Formula & Case & Method & Remark & Segregation energy from its most stable site in bulk Ru (negative if bound) [eV] \\
\hline
hcp Ru asymmetric 22° GB (10 -9 -1 7)/(5 -11 6 7) with interstitial O & site ranked 85 of 136 by stability with a machine-learned interatomic potential (1 = most stable), 0.84 solute atoms/nm² & GGA-PBEsol & not checked against measurements & -0.98 \\